Simulation summary

crystal; space group; case; functional; remark; result; experiment
Nd2SnO2; I4/mmm; -; r2SCAN; 4f moments left out; net magnetization 0.00 μ_B/atom; -
CoMgGe2; Pnma, no. 62; -; r2SCAN; -; "crystallographic density D_x 6.24 g/cm^3; energy relative to competing phases 146 meV per atom; cohesion energy 3.59 eV atom⁻¹; D(E_F) 0.43 per eV per atom"; -
Be2Ni3Zr; P-62m, no. 189; -; r2SCAN; -; V/N 11.7 Å³ per atom; -
CrCsBr3; C2/c, no. 15; -; r2SCAN+U+rVV10; -; "crystallographic density D_x 4.47 g/cm^3; energy relative to competing phases -35 meV per atom"; -
MnLaLiTe3; Cmcm, no. 63; -; r2SCAN; -; "largest atom-resolved magnetic moment 4.47 μ_B; spontaneous magnetization 0.00 T; energy advantage of parallel spin alignment over the best alternative arrangement -11 meV per magnetic atom"; -
NiO2H; R-3m, no. 166; -; r2SCAN; -; "crystallographic density D_x 4.54 g/cm^3; energy relative to competing phases 14 meV per atom; cohesion energy 4.22 eV atom⁻¹; D(E_F) 0.44 per eV per atom"; NiO2H (β): density = 4.68 g/cm³
VPSe3; R-3, no. 148; transition: Néel; r2SCAN+rVV10 fit to orders; -; "Curie–Weiss temperature Θ_CW from exchange parameters fitted to magnetic orderings -909 K; spin-wave bandwidth (total-energy mapping method) 123 meV; spin-wave velocity (total-energy mapping) 49.7 km s⁻¹"; -
Gd2Cu5Ga12; I4/mmm; -; r2SCAN+rVV10; -; "crystallographic density D_x 7.70 g/cm^3; energy relative to competing phases 10 meV per atom; cohesion energy 3.78 eV atom⁻¹; D(E_F) 0.26 per eV per atom"; -
LiCs2SbS4; C2, no. 5; -; PBE; -; V/N 34.7 Å³ per atom; -
Fe2Sr3TeO9; P-3c1, no. 165; -; HSE06; -; V/N 12.3 Å³ per atom; -
PdBF5; Imm2, no. 44; -; r2SCAN; -; V/N 13.4 Å³ per atom; -
Cs2AgBi; Cmcm; -; HSE06 with spin-orbit coupling; -; calculated VBM–CBM gap 1.17 eV; -